formula  symmetry  system  theory  formation energy [eV/atom]
Er₂Pd₂O₇ pyrochlore  -  -  DFT (r2SCAN)  -2.19
ZnSnClF3  R3m  -  r²SCAN+rVV10  -2.15
SmTiO3  Pnma  -  DFT (r2SCAN)  -3.50
Ta₄RePt₂  I4/mmm, No. 139  -  DFT-PBEsol  -0.47
Zr₂₀Sb₁₂N₃Br  P3̄1m, No. 162  -  DFT (r2SCAN)  -1.00
Sc₄V₆C₉  Cm, No. 8  spin-restricted  DFT (r2SCAN)  -0.58
Ba₇Cu₂Bi  P4bm, No. 100  -  r²SCAN+rVV10  -0.23
Ta₁₇Zn₅  P2/m, No. 10  -  DFT (r2SCAN)  0.02
RbGaSe₂  C2/c, No. 15  -  r²SCAN+rVV10  -1.15
Mn₂Ni₃Sb₄  P4₂/m, No. 84  -  DFT (r2SCAN)  -0.15
PdTi₃Sn₁₂O₃₂  Fmmm, No. 69  -  r²SCANh  -2.03
NaY₃C₂  P6₃/mmc, No. 194  -  DFT (r2SCAN)  -0.34
SrZr₄SbN₂  Cmcm, No. 63  -  DFT (r2SCAN)  -1.32
AgCuZnSiTe₄  I4̄, No. 82  -  hybrid DFT (HSE06)  -0.28
HgAl  P4/nmm, No. 129  -  DFT (r2SCAN)  0.18
Zn2Ga2SbAsTe2  Pm  -  r²SCAN+rVV10  -0.39